Simulation summary

Si2CN4 (silicon carbodiimide nitride) (space group Aea2), Ir replacing Si, Δμ_i = 0 for all elements, relative to the elemental phases by rev-vdW-DF2 with HSE06 band edges (remark: not checked against measurements) => formation energy with Fermi level in mid gap 6.92 eV, most stable charge with Fermi level in mid gap -1 e
wurtzite gallium(III) nitride, complex of Ca replacing Ga and Cd replacing Ga, total spin moment of 0 μB in the 0 charge state and 1 μB in the -1 charge state by HISS (remark: the spin is unsure; may be a broken-symmetry spin state; from an extrapolated curve; such barriers missed their lab check, and real ones can be far lower) => classical capture barrier from the configuration-coordinate curves (hole capture at charge -1) 0.00 eV
monoclinic gallia, complex of Ca replacing Ga and In replacing Ga, charge +1, spin 1, on the Ga site with 6 O at a mean 2.00 Å and the Ga site with 6 O at a mean 2.00 Å, about C1 symmetry, nucleus: In with 6 O at 2.07 to 2.22 Å, part of the defect, 3.76 Å from the atom with the most spin by DD-PBE0 on HSE06 geometries => quadrupole coupling eQVzz/h of ¹¹⁵In 127 MHz, net spin on the atom (in its Voronoi cell) 0.000 electrons
wurtzite aluminium nitride, complex of S replacing N and a vacant N site, charge -1, spin 1/2, about C1 symmetry, nucleus: N with 4 Al at 1.84 to 1.93 Å, 4.37 Å from the atom with the most spin by HSE06 => net p spin on the atom (in its PAW sphere) 0.019 electrons
amorphous InGaZnO4 cooled from the melt at 3 K/ps, O atom (bonded to 1 In, 1 Ga and 1 Zn; 2.68 Å from the defect) at interstitial H (charge +1; as a hydroxyl; nearest metals Ga at 2.2 Å, Zn at 2.4 Å, Zn at 2.4 Å, Zn at 2.5 Å and In at 2.7 Å) by r2SCAN (remark: not checked against measurements; a learned potential made the glass; without the cell's charged background, about 0.2 eV higher per unit of positive charge; with the core hole its sign may differ) => initial-state O 1s binding-energy shift (relative to its element's mean in the defect-free film) -0.22 eV, initial-state O 1s binding-energy shift (relative to the same atom without the defect) 0.07 eV
theta-aluminium oxide, complex of N replacing O and a vacant Al site, charge -1, spin 1/2, on the Al site with 4 O at a mean 1.77 Å and the O site with 3 Al at a mean 1.79 Å, about C1 symmetry, nucleus: O with 1 N at 1.35 Å and 1 Al at 1.95 Å, 1.35 Å from the atom with the most spin by HSE06 (remark: this charge is never the stable one) => principal ¹⁷O hyperfine value (smallest in size) 17.8 MHz, principal ¹⁷O hyperfine value (middle in size) 20.2 MHz, principal ¹⁷O hyperfine value (largest in size) -145 MHz, core-polarization part of the isotropic ¹⁷O hyperfine coupling 44.6 MHz
a-InGaZnO (In:Ga:Zn = 10:1:1), Ga atom (bonded to 4 O; 2.72 Å from the defect) at interstitial H (charge -1; as a hydroxyl; nearest metals Ga at 2.7 Å, Zn at 2.7 Å, In at 2.8 Å, In at 3.0 Å and In at 3.2 Å) by LAK on r2SCAN geometries (remark: such values missed their lab check; a learned potential made the glass; it may ionize in a larger cell; metals trap two of the electrons, and in HSE06 such forms are almost never as stable as charge +1; includes a lasting rearrangement of the glass) => quadrupole coupling C_Q of ⁷¹Ga -11.9 MHz
crystalline MgCl2 (space group R-3m), etch reaction MgCl2(s) + 2 CH3SH(g) → Mg(SCH3)2(g) + 2 HCl(g) by rev-vdW-DF2//r2SCAN+rVV10 (remark: only r2SCAN+rVV10 has a lab check's verdict) => overall reaction energy per atom removed 4.12 eV
a-GaZnO (Ga:Zn = 5:1), Ga atom (bonded to 4 O; 3.12 Å from the defect) (the lower in coupling of 2 such) at an O vacancy holding one H (charge -1; as H on metal; the missing O was bonded to 2 Ga and 1 Zn; nearest metals Ga at 1.6 Å, Ga at 1.6 Å, Zn at 2.3 Å, Ga at 2.9 Å and Ga at 3.1 Å) by HSE06 on r2SCAN geometries (remark: such values missed their lab check; a learned potential made the glass; metals trap two of the electrons) => quadrupole coupling C_Q of ⁷¹Ga -10.9 MHz
HfZrO4 (space group Pc), Al on Hf's site next to Ti on Hf's site, an ordered alloy, in its lowest form at each charge by HSE06 (remark: the pair may not be bound; the supercell may bias an open shell's anisotropy; not checked against measurements) => transition level above the valence band top at a hydrostatic volume change of -1.5% (-2/-3) 5.303 eV, transition level above the valence band top at a hydrostatic volume change of +1.5% (-2/-3) 5.173 eV, transition level above the valence band top at -2% biaxial strain in the (001) plane (-2/-3) 5.347 eV, transition level above the valence band top at +2% biaxial strain in the (001) plane (-2/-3) 5.198 eV, transition level above the valence band top at -1% strain under uniaxial stress along [100] (-2/-3) 5.209 eV, transition level above the valence band top at +1% strain under uniaxial stress along [100] (-2/-3) 5.260 eV
amorphous In2O3, O atom (bonded to 4 In; 3.02 Å from the defect) at an O vacancy (charge 0; the missing O was bonded to 4 In; nearest metals In at 2.0 Å, In at 2.2 Å, In at 2.5 Å, In at 2.5 Å and In at 3.4 Å) by HSE06 on r2SCAN geometries (remark: such values missed their lab check; a learned potential made the glass; it may ionize in a larger cell; the sign means little, as η is near 1) => quadrupole coupling C_Q of ¹⁷O 2.19 MHz
H-terminated 3C-SiC(001)-(2×1), neutral Sn atom on Si's site, cell cross-section 1.52 nm² parallel to the surface by ωB97M-V//r2SCAN+rVV10 (remark: r2SCAN+rVV10 missed its lab check) => segregation energy from the ninth atomic layer to the top atomic layer (negative if favourable) -1.45 eV, segregation energy from the ninth atomic layer to the third atomic layer (between the dimer rows) (negative if favourable) -0.20 eV, segregation energy from the ninth atomic layer to the third atomic layer (under a dimer row) (negative if favourable) 0.00 eV
monoclinic hafnium dioxide, complex of Ca replacing Hf and S replacing O, charge +1, spin 1/2, on the O site with 3 Hf at a mean 2.08 Å, about C1 symmetry, nucleus: Ca with 6 O at 2.15 to 2.42 Å and 1 S at 2.68 Å, part of the defect, 2.68 Å from the atom with the most spin by PBEsol on HSE06 geometries (remark: this charge is never the stable one) => quadrupole coupling eQVzz/h of ⁴³Ca -3.18 MHz, net spin on the atom (in its Voronoi cell) 0.023 electrons
amorphous Ga-Zn oxide (Ga:Zn = 1:2), O atom (bonded to 2 Ga and 1 Zn; 2.81 Å from the defect) at interstitial H (charge +1; as a hydroxyl; nearest metals Ga at 2.4 Å, Zn at 2.4 Å, Zn at 2.5 Å, Zn at 2.9 Å and Zn at 3.0 Å) by HSE06 on r2SCAN geometries (remark: such values missed their lab check; a learned potential made the glass; includes a lasting rearrangement of the glass) => quadrupole coupling C_Q of ¹⁷O 4.10 MHz
(101)[010] symmetric tilt grain boundary in C11b MoSi2, elongated normal to the grain boundary at 0 K with transverse dimensions constrained, 30-site bicrystal of least width 3.2 Å, boundaries separated by 15 Å, 450 eV plane-wave cutoff, strain based on the clean bicrystal's length, positive values tensile by RPBE => normal stress (at 0% strain) 0.3 GPa, normal stress (at 3% strain) 11.3 GPa, normal stress (at 6% strain) 20.2 GPa, normal stress (at 9% strain) 27.2 GPa, normal stress (at 12% strain) 32.1 GPa, normal stress (at 15% strain) 34.9 GPa
nitrogen vacancy (V_N) close to the interface between amorphous Al2O3 and amorphous Si3N4, z = 4.1 Å into a-Si3N4 (z = 0 at interface 2), bonding neighbors: 2 Si by TASK (remark: one site in one model; one charge is only metastable; the glass itself may hold the carrier; its rebonding leaves an atom further out short of a bond; not converged with the cell's size; the same calculation in HSE06 missed its lab check) => transition level above valence band of amorphous Si3N4 (+3/+1) -0.18 eV
splitting of CH3NC(CH2)NCH3* into CH3NCNCH3* and CH2* on the silicon-terminated (111) face of CoSi2 already carrying 5.4 adsorbed chlorine atoms per square nanometer, 1.12 nm² of surface per periodic cell by r2SCAN+rVV10//rev-vdW-DF2 (remark: not checked against measurements; the surface itself rearranges; the layer rearranges into a lower form than its reference; the layer has a lower arrangement that the search missed) => reaction energy (each species adsorbed separately) -0.39 eV
Ga vacancy near the interface between Al2O3 and As-terminated In0.5Ga0.5As(001), 8.4 Å into In0.5Ga0.5As from interface 2, lower As-terminated (001) In0.5Ga0.5As against Al2O3, site bonded to 4 As by HSE06 (remark: one site in one model; one charge is only metastable; the defect moves or rebonds away from this site; this method missed its lab check; includes rebonding) => mass-weighted displacement ΔQ between the charge states (0/-1) 25.4 amu^½ Å
hexagonal La2O3(0001) hydroxylated to 10.0 OH groups per nm², band of the bend of OH bonded to Hf and two La (the 3rd highest in wavenumber of 3 such; one mode per cell) at the reacting site after the step O-H* + HfCl4 → O-HfCl3* + HCl, cell covering 1.2 square nanometres by rev-vdW-DF2 (remark: not checked against measurements; one of several forms of this termination; the product may have lower forms) => infrared intensity (per cell, field normal to the surface) 25 km/mol
an NbOI2-type monolayer of HfOF2, in a form with no polar shift, on its own relaxed lattice by PBEsol (remark: not checked against measurements; it has no polar well) => energy relative to the polar form 0.0 meV per 8-atom cell
2H-molybdenum(IV) sulfide, N replacing S, 2H polytype, at the measured lattice, charge -1, C3v symmetry, local vibrational mode: the highest of 3 by RPBE => harmonic wavenumber 564 cm-1
diamond-cubic germanium (space group Fd-3m), complex of P at a substitutional site and a Ge vacancy, total spin moment of 1 μB in the -2 charge state and 0 μB in the -3 charge state by DD-r2SCAN + one-dimensional multiphonon theory with HSE06 coupling (remark: less sure for a partly filled level; other routes probably dominate; such values missed their lab check badly, and real capture can be far faster) => direct multiphonon capture cross-section at 300 K (electron capture at charge -2) 6.2e-17 cm²
Al3Hf (space group I4/mmm), free-standing 0.81 nm thick (101) film, D022 structure, 9 atomic layers, both faces Al-terminated and cut 0.90 Å above the next Al layer by r2SCAN (remark: partly reconstructed from the ideal cut) => relaxed interlayer spacing (layers 1 and 2 from the top) 0.789 Å, relaxed interlayer spacing (layers 2 and 3 from the top) 0.759 Å, relaxed interlayer spacing (layers 3 and 4 from the top) 1.043 Å
oxygen vacancy near the interface between nitrided SiO2 and the polar faces of 4H-SiC, 2.3 Å into the amorphous SiO2 from interface 1, the Si face, (0001), of 4H-SiC against nitrided SiO2, total charge +1, reaction: Si-H-Si → Si-Si + H on a nearby anion by HSE06 + transition-state theory with a kT/h prefactor (remark: one path at one site in one model; a higher saddle may be missing; not checked against measurements) => log10 of the zero-point-corrected forward rate per second (at 125 °C) -21.8, log10 of the zero-point-corrected forward rate per second (at 400 °C) -7.4
α-cristobalite SiO2(101) with 4.9 single silanols per nm², band of the rock of CH3 bonded to N (the 3rd highest in wavenumber of 3 such; 4 modes per cell) at the reacting site after the step O-H* + HfCp(NMe2)3 → O-Hf(C5H5)(NMe2)2* + HNMe2, 1.6 nm² cell by r2SCAN+rVV10 (remark: not checked against measurements; the product may have lower forms) => infrared intensity (per cell, field normal to the surface) 22 km/mol
ferroelectric Pca2_1 Hf0.5Zr0.5O2(001) film sandwiched between Ti-terminated TiN(111) electrodes under short-circuit conditions, 8 cation planes thick, ordered alloy, rock-salt TiN strained to fit the film, abrupt single-domain model, polarization counted from cubic fluorite, with 1/2 O removed and 1/2 F added for each outermost cation at its top interface, polarized toward the top interface by LDA on r2SCAN+rVV10 geometries (remark: not checked against measurements) => out-of-plane electric field in the film (negative if it opposes the polarization) -0.5 MV/cm
H2O on Ir(211) in the presence of preadsorbed acac (1.6 ligands/nm²), 1.82 nm² cell, acac: acetylacetonate by optB88-vdW//rev-vdW-DF2 (remark: the same calculation in rev-vdW-DF2 missed its lab check on clean surfaces; the layer rearranges into a lower form than its reference; the search may have missed a lower arrangement of the layer) => adsorption energy (negative if bound) -0.83 eV
gaseous PbO2, name: lead dioxide by binary-encounter-Bethe (BEB) theory on Hartree-Fock orbitals with an ωB97M-V threshold (remark: this method missed its lab check; too low, as an outer core shell is left out) => peak total electron-impact ionization cross section 6.72 Å²
V-doped 4H-SiC (P6₃mc, 1.3×10²¹ cm⁻³, 2.78% of C sites substituted), q = 0 dopants repeated periodically, hexagonal site bonded to 4 Si, r2SCAN lattice constants of the undoped host, Cₛ site symmetry, spin-orbit omitted by LAK on r2SCAN geometries (remark: not checked against measurements; another form is close in energy, and other methods may prefer it) => theoretical mean energy of the second-lowest majority-spin V d level in the gap (above the valence band edge) 1.52 eV, theoretical bottom of the second-lowest majority-spin V d level in the gap (above the valence band edge) 1.02 eV, theoretical top of the second-lowest majority-spin V d level in the gap (above the valence band edge) 1.71 eV, filling of the second-lowest majority-spin V d level in the gap 100 %, share on V of the second-lowest majority-spin V d level in the gap 67 %
4H-carborundum (space group P6_3mc), complex of B replacing Si and Mg replacing Si, kk configuration on Si sites, total magnetic moment 3 μ_B for q = 0 and 2 μ_B for q = -1, metastable configuration for q = -1 by HSE06 (remark: the spin is unsure; such values missed their lab check) => relaxation energy (charge 0, from the geometry of charge -1) 0.29 eV, Huang Rhys factor (charge 0, from the geometry of charge -1) 4.4, effective phonon energy (charge 0, along the 0/-1 configuration coordinate) 55 meV, relaxation energy (charge -1, from the geometry of charge 0) 0.30 eV, Huang Rhys factor (charge -1, from the geometry of charge 0) 4.1, effective phonon energy (charge -1, along the 0/-1 configuration coordinate) 62 meV
In3AlAs4 (space group P-43m), Mn on In's site, an ordered alloy, with the pure elements as reservoirs by rev-vdW-DF2 with HSE06 band edges (remark: not converged with the cell's size; not checked against measurements) => formation energy with Fermi level in mid gap 0.96 eV, most stable charge with Fermi level in mid gap 0.00 e
gaseous Sb(NEtMe)2(OH)⁺, doublet, cation of: bis(ethylmethylamido)(hydroxo)antimony by ωB97X-D3(BJ) => shortest Sb-N distance (center to ligand) 1.951 Å, longest Sb-N distance (center to ligand) 2.221 Å, Sb-O distance 1.933 Å, N-Sb-N angle 91 degrees, smallest N-Sb-O angle 87 degrees, largest N-Sb-O angle 95 degrees